We ran LDA on GeSc$_{2}$HfO$_{6}$ in P$\bar{6}$m2 (fixed CdSc$_{2}$HfO$_{6}$ cell) and found that its average DOS within approximately ±0.2 eV of the Fermi level is 0.111 states/eV per atom.

We ran HSE06 on ordered CdS$_{0.25}$Se$_{0.5}$Te$_{0.25}$ in P4/mmm and found that its average DOS within approximately ±0.2 eV of the Fermi level is 0.060 states/eV per atom.

When Ta$_{2}$MoCrN$_{4}$ in P$\bar{6}$m2 is calculated with AM05, the average DOS within approximately ±0.2 eV of the Fermi level is 0.439 states/eV per atom.

When WFe$_{3}$ in P4/mmm is calculated with PBEsol, the average DOS within approximately ±0.2 eV of the Fermi level is 0.732 states/eV per atom, the average band velocity magnitude at E$_{F}$ is 3.089 10⁵ m/s, the spin polarisation in the vicinity of the Fermi level is 25.83 % and the highest spin magnetic moment among all atomic sites is 2.526 μ_B.